Relaxed structures from a DFT study of O on N's site next to a vacancy of N in BN (F-43m)

They can include metastable forms, forms that only their symmetry keeps from distorting, and reference structures, such as a clean host or a free molecule. Many lattices were held, and may come from another functional. Learned potentials proposed many of the starting structures, and made any amorphous part.

A supercell with the defect (108 B, 106 N and 1 O atoms, charge +1, net moment 1 μB), relaxed in HSE06:
215
Lattice="0 10.8294 0 -10.8294 0 0 0 0 10.8294" pbc="T T T"
B -7.219 0.002 -0.001
B -5.415 1.811 0.002
B -10.827 3.61 -0.001
B -7.218 3.612 0.003
B -3.608 3.622 0.009
B -9.019 5.414 0.002
B -5.408 5.421 0.01
B -1.8 5.417 -0.001
B -7.208 7.221 0.009
B -3.601 7.228 0
B -5.413 9.029 -0.001
N -9.924 0.906 0.898
N -6.316 0.906 0.902
N -2.706 0.918 0.888
N -8.12 2.71 0.903
N -4.511 2.718 0.908
N -0.902 2.714 0.902
N -9.923 4.513 0.902
N -6.311 4.518 0.909
N -2.705 4.533 0.92
N -8.112 6.319 0.908
N -4.498 6.332 0.919
N -0.888 6.316 0.885
N -9.911 8.124 0.888
N -6.296 8.124 0.92
N -2.695 8.135 0.886
N -8.115 9.927 0.902
N -4.513 9.942 0.885
N -0.893 9.937 0.886
B -9.019 0.003 1.801
B -5.413 0.005 1.801
B -1.794 0.026 1.778
B -10.826 1.81 1.801
B -7.219 1.807 1.804
B -3.607 1.813 1.801
B -9.023 3.611 1.804
B -5.413 3.618 1.81
B -1.804 3.62 1.808
B -10.824 5.416 1.801
B -7.212 5.416 1.81
B -3.603 5.457 1.835
B -9.016 7.222 1.802
B -5.373 7.227 1.835
B -1.763 7.229 1.769
B -10.804 9.035 1.778
B -7.21 9.025 1.808
B -3.601 9.067 1.769
N -8.119 0.902 2.707
N -4.511 0.905 2.706
N -0.901 0.908 2.699
N -9.927 2.71 2.707
N -6.315 2.71 2.71
N -2.708 2.715 2.709
N -8.119 4.514 2.71
N -4.507 4.536 2.731
N -0.904 4.523 2.712
N -9.924 6.318 2.706
N -6.294 6.323 2.731
N -2.662 6.383 2.736
N -8.115 8.121 2.709
N -0.862 8.127 2.657
N -4.446 8.167 2.736
N -9.922 9.928 2.699
N -6.307 9.926 2.712
N -2.703 9.967 2.657
B -3.201 7.629 3.513
B -1.837 8.993 3.473
B -3.598 0.01 3.595
B -9.031 1.798 3.606
B -5.414 1.806 3.608
B -1.804 1.808 3.604
B -7.229 3.6 3.611
B -3.611 3.613 3.613
B -0.002 3.612 3.609
B -9.024 5.415 3.608
B -5.441 5.388 3.621
B -1.802 5.434 3.613
B -10.82 7.232 3.595
B -7.217 7.219 3.613
B -9.021 9.025 3.604
B -5.396 9.028 3.613
B -7.217 10.827 3.608
B -0.015 10.815 3.594
N -9.94 0.889 4.506
N -6.316 0.9 4.512
N -2.709 0.9 4.505
N -8.129 2.7 4.512
N -4.513 2.707 4.514
N -0.908 2.71 4.51
N -9.929 4.514 4.512
N -6.33 4.5 4.519
N -2.721 4.529 4.514
N -8.123 6.316 4.514
N -0.912 6.333 4.513
N -9.929 8.12 4.505
N -6.301 8.108 4.514
N -8.119 9.922 4.51
N -4.497 9.918 4.513
N -0.95 9.879 4.485
O -4.603 6.226 4.615
B -5.422 0.01 5.422
B -7.227 1.8 5.416
B -3.61 1.804 5.411
B -0.008 1.796 5.409
B -9.03 3.603 5.416
B -5.422 3.596 5.42
B -1.808 3.609 5.414
B -10.819 5.407 5.422
B -7.233 5.407 5.42
B -3.622 5.38 5.44
B -9.026 7.219 5.411
B -5.449 7.207 5.44
B -7.221 9.021 5.414
B -0.02 9.013 5.39
B -9.033 10.822 5.409
B -1.817 10.809 5.39
B -1.76 7.127 5.485
B -3.702 9.069 5.485
N -8.129 0.896 6.313
N -4.514 0.901 6.317
N -0.914 0.886 6.303
N -9.933 2.701 6.313
N -6.322 2.702 6.32
N -2.71 2.705 6.314
N -8.127 4.507 6.32
N -4.517 4.499 6.33
N -0.905 4.511 6.316
N -9.928 6.315 6.317
N -6.331 6.312 6.33
N -2.729 6.312 6.31
N -8.124 8.12 6.314
N -4.518 8.1 6.31
N -0.933 8.109 6.297
N -9.943 9.916 6.303
N -6.318 9.924 6.316
N -2.72 9.896 6.297
B -7.228 0 7.22
B -3.623 0.003 7.224
B -9.03 1.8 7.217
B -5.42 1.804 7.224
B -1.807 1.798 7.211
B -7.224 3.605 7.224
B -3.612 3.599 7.228
B 0 3.601 7.22
B -9.025 5.409 7.224
B -5.422 5.408 7.233
B -1.801 5.395 7.234
B -10.826 7.207 7.224
B -7.231 7.218 7.228
B -3.615 7.214 7.233
B -9.032 9.022 7.211
B -5.434 9.029 7.234
B -1.816 9.013 7.218
B -0.007 10.822 7.208
N -9.932 0.898 8.114
N -6.321 0.901 8.121
N -2.71 0.899 8.114
N -8.125 2.704 8.122
N -4.514 2.706 8.126
N -0.905 2.703 8.116
N -9.928 4.509 8.121
N -6.319 4.51 8.128
N -2.709 4.509 8.124
N -8.123 6.315 8.126
N -4.514 6.315 8.124
N -0.906 6.313 8.119
N -9.931 8.119 8.114
N -6.32 8.12 8.124
N -2.712 8.117 8.12
N -8.127 9.924 8.116
N -4.517 9.924 8.119
N -0.909 9.92 8.109
B -9.027 0 9.019
B -5.42 0.003 9.027
B -1.805 0 9.017
B -7.222 1.805 9.026
B -3.612 1.808 9.025
B 0 1.803 9.019
B -9.025 3.607 9.026
B -5.416 3.611 9.032
B -1.803 3.606 9.025
B -10.826 5.409 9.027
B -7.219 5.414 9.032
B -3.609 5.414 9.031
B -9.021 7.217 9.025
B -5.415 7.22 9.031
B -1.804 7.218 9.026
B -7.223 9.026 9.025
B -3.611 9.025 9.026
B 0 9.024 9.017
N -8.122 0.902 9.924
N -4.513 0.908 9.923
N -0.902 0.905 9.918
N -9.927 2.707 9.924
N -6.317 2.71 9.929
N -2.708 2.715 9.927
N -8.12 4.512 9.93
N -4.51 4.518 9.934
N -0.902 4.511 9.925
N -9.921 6.316 9.923
N -6.311 6.319 9.934
N -2.705 6.319 9.927
N -8.114 8.122 9.927
N -4.511 8.124 9.927
N -0.898 8.123 9.918
N -9.924 9.927 9.918
N -6.318 9.927 9.925
N -2.707 9.932 9.917
B -10.824 0.005 10.819
B -3.608 0.012 10.818
B -9.023 1.806 10.827
B -1.803 1.814 10.822
B -10.817 7.221 10.818
B -9.015 9.026 10.822
B -1.796 9.033 10.816
